Simulation summary

1. Tl$_2$CuCdF$_6$ [I4/mmm, no. 139]: HSE06 theoretical bandgap 4.3 eV